With BEEF-vdW, we obtain for HfMo₃Se₂Te₆ (P3m1, No. 156) a ΔEf of -0.42 eV atom⁻¹.
With rVV10, we obtain for C₁₀H₈N₂O₂ (P2₁/c, No. 14) a ΔEf of -0.22 eV atom⁻¹.